First-principles data

- amorphous ternary oxide containing gallium and zinc in a mole ratio of 1 to 1, Zn atom (neighbours O at 1.97, 2.00, 2.09, 2.10 and 2.12 Å; nearest metal Ga at 2.88 Å; 4.78 Å from the defect) at an O vacancy (charge +1; the missing O was bonded to 2 Ga and 1 Zn; nearest metals Ga at 1.9 Å, Zn at 2.2 Å, Ga at 2.9 Å, Ga at 3.0 Å and Ga at 3.6 Å): LAK on r2SCAN geometries (remark: not checked against measurements; a learned potential made the glass; the isotropic part lacks core polarization; this form is never the stable one in HSE06) A_iso(⁶⁷Zn) 9.3 MHz, ⁶⁷Zn HFC tensor principal value of least magnitude 7.1 MHz, intermediate-magnitude ⁶⁷Zn A-tensor principal component 8.7 MHz, ⁶⁷Zn hyperfine coupling A_zz (largest-magnitude principal value) 11.9 MHz
- V3PN (Cmcm): TASK (remark: not checked against measurements) areal ballistic conductance for transport normal to the (001) plane 0.701 ×10¹⁵ S/m², areal ballistic conductance for transport normal to the (100) plane 0.718 ×10¹⁵ S/m², areal ballistic conductance for transport normal to the (010) plane 0.514 ×10¹⁵ S/m², areal ballistic conductance for transport normal to the (110) plane 0.695 ×10¹⁵ S/m², areal ballistic conductance for transport normal to the (101) plane 0.723 ×10¹⁵ S/m², areal ballistic conductance for transport normal to the (011) plane 0.643 ×10¹⁵ S/m²